DFT results

Within r2SCAN meta-GGA, MnB (I41/amd) (remark: metallic, and in good metals electrons carry most of the heat) is found to have a K/μ of 1.25, a longitudinal sound velocity vL of 8.90 km s⁻¹, a speed of sound (transverse waves) of 5.54 km s⁻¹, a mean sound velocity vm of 6.10 km s⁻¹, a Debye temperature θD of 894 K and a minimal lattice thermal conductivity (k_min) of 2.7 W/m-K. In the lab, MnB (Pnma) shows a Debye temperature of 356 K (calorimetric, low-temperature specific heat).